Computed values

We ran r²SCAN+D3(BJ) on elemental bismuth-I and found that its density of states within about 0.2 eV of the Fermi level is 0.071 states/eV per atom.

When UIrSi [Pnma] is calculated with HSE06, the theoretical band gap is 0.0 eV.

When C2H6Mg [P2_1/c] is calculated with CAM-B3LYP, the theoretical band gap is 8.0 eV.

When HfSnS4 [C2/m] is calculated with rev-vdW-DF2, the volume is 23 Å³ per atom.

When YTa3O9 [Pnma] is calculated with LDA (remark: doubtful: it includes the strain energy of another functional's geometry), the formation energy is -3.4 eV per atom.

When V3C [Pnma] is calculated with HSE06, the formation energy is -0.5 eV per atom.

When ordered PbS0.25Se0.75 [Cmmm] is calculated with PBEsol, the volume is 28 Å³ per atom.

When TaNbWMo [F-43m] (+2.25% strain applied along the [001] axis) is calculated with r²SCAN, the density is 13.62 g/cm³, the mean distance to the nearest neighbour is 2.799 Å, the shortest distance from Ta to its first shell of neighbours is 2.799 Å, the longest distance from Ta to its first shell of neighbours is 2.799 Å and the mean transverse strain is -0.702 %. When unstrained TaNbWMo (bcc, Im-3m) is measured, the density is 13.7 g/cm³.

When YCoZn4 [F-43m] (at 2.5 GPa) is calculated with PBE0, the theoretical smallest direct gap is 1.210 eV.

We ran HSE06 on MoPt2Se3Te3 [Cm] and found that its theoretical band gap is 0.0 eV.

We ran rev-vdW-DF2 on AlBNP [C2/m] and found that its volume is 13 Å³ per atom.

We ran PBEsol on Fe2Co5Ni2Si [P4/mmm] and found that its density is 9.117 g/cm³, its mean distance to the nearest neighbour is 2.379 Å, its lattice constant a is 2.450 Å, its lattice constant c is 16.75 Å and its mean distance from the Co site to its 12 nearest neighbours is 2.423 Å.

We ran r²SCAN+D3(BJ) on H3CdSCl3 [Pm] and found that its formation energy is -0.7 eV per atom.

We ran LAK on TiSnPtS6 [P3m1] and found that its hole mass (harmonic mean over directions) is 1.471 m_e.

We ran HSE06+D3(BJ) on AgTe2O5 [C2/c] (same cell size and shape as AgSe2O5) and found that its theoretical band gap is 0.0 eV.

We ran HSE06 on scandium polonide [P6_3/mmc] and found that its lowest optical phonon at the zone centre (negative if imaginary) is 72.81 cm⁻¹.